First-principles data

Crystal  Space group  System  Method  Result
Cs3TaO8  #121  +1.5% biaxial strain in the (110) plane  HSE06@PBE  calculated electronic band gap 5.34 eV
SnZnO2  #6  -  PBEsol+D3(BJ)  calculated minimum direct band gap 0.272 eV
TiZn3  #221  on the lattice of VZn3  MACE-MPA-0 (machine-learned potential)  bulk modulus 159 GPa
HfTaC2  R-3m  -  r²SCAN  electronic density of states near the Fermi level (within about 0.2 eV) 0.262 states/eV per atom; mean magnitude of the group velocity on the Fermi surface 7.917 10⁵ m/s
sodium scandium tetrafluoride (NaScF4)  #174  -1% biaxial strain in the (11-20) plane  LDA  calculated minimum direct band gap 5.971 eV
TaPbS2  #194  -  PBEsol  volume per atom 21.2 Å³/atom
Sr2TiSnO6  #123  -  PBEsol  volume per atom 12.6 Å³/atom
In2AlSb3  #156  -  PET-OMat-S (machine-learned potential)  shear modulus (VRH average) 19.14 GPa; VRH Young's modulus 49.35 GPa; elastic constant C11 67.77 GPa; elastic constant C12 26.51 GPa; elastic constant C13 21.39 GPa; elastic constant C33 76.87 GPa